DFT results

C49-titanium disilicide by DFT-r2SCAN => density of states within about 0.4 eV of the Fermi level 0.265 states/eV per atom
monoclinic silver carbonate by DFT-PBEsol => shortest distance between two atoms 1.286 Å
ordered Ge0.75Si0.25 [R3m], Bi(Ge) (next to 4 Ge), 1 out of 21 by PET-MAD-S 1.6 (machine-learned potential) => substitution energy 1.29 eV
NbW2MoSe8 [Pmm2], neutral Se vacancy (next to 1 Mo and 2 W), 24-atom cell, from the pure elements by PET-OMat-S (machine-learned potential) (remark: doubtful: it includes the strain energy of another functional's geometry) => defect formation energy 3.14 eV
Ti2AlSi3 [Amm2] by DFT-PBE => density of states within about 0.2 eV of the Fermi level 0.353 states/eV per atom
Nb2CoCuSn2 [P3m1], (11-20) face, 4.3-Å-thick slab by DFT-PBEsol => work function 4.40 eV
Sc2SeTe2 [R-3m], 2D form, 1 monolayer by PBE+D3(BJ) => energy of formation -1.26 eV/atom
ScInN2 [P3m1], (11-20) surface, 3.5 Å film by DFT (LDA) => electron affinity 2.93 eV
C40 tantalum disilicide, (0001) face, 11.0-Å-thick slab by DFT-PBE => surface energy 2.37 J/m2
Hf4ZrTi2IrSi8 [Pm] by PET-OMat-S (machine-learned potential) => shear modulus (Hill average) 75.51 GPa, Young's modulus (Hill average) 194.1 GPa, highest zone-centre vibration of the computed cell 413.5 cm⁻¹, energy of mixing from Hf4Ti3IrSi8 and Hf4Zr3IrSi8 in the Pm structure 0.066 meV/atom, Poisson's ratio (Hill average) 0.285, longitudinal speed of sound in a polycrystal 5.465 km/s
GaAlO3 [R32], Pb(Ga), 1 out of 8 by DFT-PBEsol => net spin moment of the cell 0.924 μB, largest spin moment on one atom 0.247 μB
AgTlSe [Pnma], (010) face, 11.5-Å-thick slab by PBE0@PBE => electron affinity 3.40 eV
Mg3Zn2O5 [C2/m], (100) surface, 8.6 Å film by DFT-PBE => work function 5.23 eV
Hf2CN [P4/mmm] by DFT (LDA) => volume 11.6 Å³/atom
Cu3Au-type Ni3Mn, (111) face, 8.1-Å-thick slab by DFT-PBEsol => surface energy 2.41 J/m2
TiSi4C5 [R3m], B(C) (site 2 of 5), 1 out of 20 by SevenNet-0 (machine-learned potential) => substitution energy 1.43 eV